DFT results

| Formula | Space group | Method | Remark | Energy relative to the composition-weighted average of La3NbO7 and Y3NbO7 in their Cmcm forms [meV/atom] |
|---|---|---|---|---|
| La3Y3Nb2O14 | C2 | MACE-MPA-0 (machine-learned potential) | doubtful: the cell and its end members may not have kept one structure | 4.875 |
| LaY2NbO7 | Cmcm | GGA-PBEsol | doubtful: the cell and its end members may not have kept one structure | -29.97 |